Calculated properties

Task: estimate the r2SCAN+rVV10 result for a bilayer of H-WSeTe (Se-W-Te from the bottom) in AbA AcA stacking (site order: bottom to top, uppercase = anion) (remark: not checked against measurements).
Answer: ΔE_tot w.r.t. AbA BaB stacking 81.68 meV per unit cell, interlayer distance between facing atomic planes 4.013 Å and Δφ (electrostatic potential in vacuum, above minus below) 1416.7 mV